Computed values

## BaFePtO6 (P-31c)
MACE-MPA-0 (machine-learned potential) results
C44: 29.89 GPa
VRH Poisson's ratio: 0.316
longitudinal wave speed cL in a polycrystal: 4.394 km s⁻¹
transverse acoustic velocity vT in polycrystalline form: 2.277 km s⁻¹
Debye temperature ΘD from the average sound velocity: 304.7 K

## Pd4Ag2MgZn (P4/mmm)
PET-MAD-S 1.6 (machine-learned potential) results
C44: 73.95 GPa
VRH Poisson's ratio: 0.348
longitudinal wave speed cL in a polycrystal: 4.125 km s⁻¹
transverse acoustic velocity vT in polycrystalline form: 1.992 km s⁻¹
Debye temperature ΘD from the average sound velocity: 268.1 K